First-principles data

Formula; Symmetry; Functional; Average Bader charge of In [e]; Average Bader charge of S [e]; Average Bader charge of Br [e]
InSBr; P21/c, no. 14; r2SCAN+rVV10; 1.43; -0.85; -0.58